First-principles data

Compound & Space group & System & Theory & Remark & Result \\
\hline
ZnS3 & P-421m & - & r2SCAN & - & mass density 2.57 g/cm³; formation energy ΔE$_{cp}$ relative to the most competing phases 140 meV/atom; E$_{coh}$ per atom 2.93 eV/atom \\
Cs$_2$NaHoCl$_6$ & Fm$\bar{3}$m & - & r²SCAN+rVV10 & - & self-trapped hole (STH) level above E$_v$ 2.89 eV; STH binding energy 0.95 eV \\
10^16.2 cm⁻³ Zn-doped CuGaSe$_2$ from growth at 580 °C, Cu share 1 and anion share 1 & - & - & HSE (33% exact exchange) & - & acceptor level measured from the valence-band edge 0.0408 eV \\
SnSe doped to 10^19.6 cm⁻³ with sodium and grown at 550 °C with the anion chemical potential a fraction 1 of the way from the anion-poor to the anion-rich limit & - & - & our DFT code (r²SCAN) & in holes, at the solubility limit & log10 doping limit (cm⁻³) 20.47 \\
BaNiSn$_3$ (100) surface & I4mm & no spin & r2SCAN & - & surface energy σ 0.62 J m-2 \\
Ac$_2$OsGa (001) surface & Pmmn & - & r²SCAN+rVV10 & - & WF 2.39 eV \\
Rb2Sn2O3 & R-3m & N on O's site & the study of a defect (r²SCAN, against HSE06's band edges, with one trapped carrier's self-interaction removed) & - & formation energy of the defect with the Fermi level at mid-gap, under growth conditions that favour it 1.98 eV; E$_{peak}$ of the acceptor emission 0.76 eV; classical carrier capture barrier ΔE$_b$ 0.43 eV \\
Cu with 0.15% Zr, 90 nm grains and Σ5(310) boundaries & - & - & VASP (PBEsol) with Borisov's relation & - & Q$_{GB}$ (host metal, covered boundary) 1.60 eV; intragranular solute content X$_g$ 0.025 at%; energy change upon segregation ΔE$_{seg}$ -1.75 eV; log₁₀ of the time to failure in hours 6.43 \\
KLaCu2Sb2 & P-3m1 & - & r2SCAN & - & mean atomic volume 27.2 Å^3/atom \\
GaAs-based alloy (AlAs fraction: 35%, dopant: Be, doping level: 10^19/cm³, growth temp.: 875 °C, anion share: 0.3) & - & - & VASP (PBEsol with hybrid band edges) & in holes, at the solubility limit & log10 doping limit (cm⁻³) 19.32 \\
cesium niobate & I4/mmm & - & r²SCAN+rVV10 & - & magnetic moment 0.00 μB per atom \\
CsIr$_2$P$_2$ & I4/mmm & - & r²SCAN+rVV10 & - & mass density 8.73 g/cm³; E$_{coh}$ per atom 5.36 eV/atom; DOS at the Fermi level 0.22 per eV per atom \\